| Compound | Functional | Shortest adsorbate-to-substrate Ru–Si bond distance [Å] | Shortest Ru_ads–Ru_surf distance [Å] | Shortest adsorbate-to-substrate C–Ru bond distance [Å] | Shortest adsorbate-to-substrate Cl–Ru bond distance [Å] | Maximum Ru–C bond distance in the adsorbate [Å] | Maximum C–O bond distance in the adsorbate [Å] |
|---|---|---|---|---|---|---|---|
| RuCl(CO)$_2$/RuSi(110) (CsCl-type, Ru/Si-terminated) | rev-vdW-DF2 | 2.30 | 2.80 | 2.10 | 2.48 | 2.00 | 1.18 |